Computed values

TiTe2 in P63mc, +4.5% biaxial strain in the (0001) plane, other dimensions held
functional: r²SCAN+D3(BJ)
remark: without LO-TO splitting
maximum zone-center phonon frequency (no LO-TO splitting): 251 cm-1